{"compound": "m-hafnium(IV) oxide", "system": "C in an interstitial position, net spin 0 μB at charge 0 and 1 μB at charge -1, in a metastable form at charge -1", "method": "r²SCAN", "remark": "a lower electronic state was found; one charge is never the lowest (negative U); the host also self-traps holes; such values missed their lab check", "spectral width of the emission at T = 0 K (h⁺ capture, initial q = -1) [eV]": 0.57}